{"compound": "Ba3PbS4O12", "space_group": "Pm", "method": "optB88-vdW", "remark": "doubtful: it includes the strain energy of another functional's geometry", "E_mix (ref. PbSO3 and BaSO3, both Pnma) [meV atom⁻¹]": 3.919}